amorphous oxide of In and Ga in the atomic ratio 1:5, Ga atom (with a share of the trapped electrons; neighbours O at 1.93, 1.98, 2.03 and 2.31 Å; nearest metal In at 2.86 Å; 1.43 Å from the defect) at an O vacancy (charge 0; the missing O was bonded to 1 In and 2 Ga; nearest metals Ga at 1.4 Å, In at 1.7 Å, Ga at 2.6 Å, Ga at 3.5 Å and Ga at 3.5 Å) / r²SCAN (remark: not checked against measurements; a learned potential made the glass; includes a lasting rearrangement of the glass; with the core hole its sign may differ) / Ga 1s binding energy shift in the initial-state approximation, relative to the Ga mean in the pristine film: 0.20 eV / Ga 1s binding energy shift without final-state effects, relative to the same atom in the absence of the defect: -0.01 eV
amorphous Ga-Zn oxide (Ga:Zn = 5:1), Ga atom (bonded to 4 O; 3.57 Å from the defect) at an O vacancy (charge +2; the missing O was bonded to 3 Ga; nearest metals Ga at 1.8 Å, Ga at 1.9 Å, Ga at 2.6 Å, Ga at 3.2 Å and Ga at 3.3 Å) / r²SCAN (remark: not checked against measurements; a learned potential made the glass; includes a lasting rearrangement of the glass; without the cell's charged background, about 0.2 eV higher per unit of positive charge; with the core hole its sign may differ) / Ga 1s binding energy shift in the initial-state approximation, relative to the Ga mean in the pristine film: 0.34 eV / Ga 1s binding energy shift without final-state effects, relative to the same atom in the absence of the defect: 0.35 eV